HSE06 on r2SCAN geometries run on SiC (P63mc), Si on C's site at the C core of the basal 90° Shockley partial, 4H polytype, Burgers vector 1/3⟨1-100⟩, line along ⟨11-20⟩, glide plane (0001), core structure: glide set, with the double-period reconstruction, one defect per 12.3 Å of line (remark: the same calculation in r2SCAN missed its lab check in Si) finished: segregation energy to the dislocation for charge state 0, sign chosen so that positive means attraction = 3.05 eV, segregation energy to the dislocation for charge state +1, sign chosen so that positive means attraction = 3.59 eV
r2SCAN run on InP (F-43m), interstitial Cu at the P core of the 30° Shockley partial, Burgers vector 1/6⟨112⟩, line along ⟨110⟩, glide plane (111), core structure: glide set, with its core atoms paired along the line, one defect per 16.7 Å of line (remark: this method missed its lab check in Si; includes the potential of a charged line, which depends on the cell) finished: defect–dislocation interaction energy, attraction counted as positive, Fermi energy 0.49 eV above the valence band edge = 0.77 eV, defect–dislocation interaction energy, attraction counted as positive, Fermi energy 0.99 eV above the valence band edge = 1.77 eV
r2SCAN run on Si (Fd3̄m), interstitial Ti in the core of the full 60° dislocation, Burgers vector 1/2⟨110⟩, line along ⟨110⟩, glide plane (111), core structure: glide set, with a 5/7 ring and its core atoms paired along the line, one defect per 15.4 Å of line (remark: this method missed its lab check) finished: defect–dislocation interaction energy, attraction counted as positive, Fermi energy 0.21 eV above the valence band edge = 0.36 eV, defect–dislocation interaction energy, attraction counted as positive, Fermi energy 0.34 eV above the valence band edge = 0.36 eV
HSE06 on r2SCAN geometries run on GaAs (F4̄3m), S_As at the As core of the Frank partial bounding an intrinsic stacking fault, Burgers vector 1/3⟨111⟩, line along ⟨110⟩, fault plane (111), lowest core structure found, one defect per 16.0 Å of line (remark: the same calculation in r2SCAN missed its lab check in Si; the clean core has a lower form, which was corrected for; includes the potential of a charged line, which depends on the cell) finished: segregation energy to the dislocation for charge state +1, sign chosen so that positive means attraction = 0.85 eV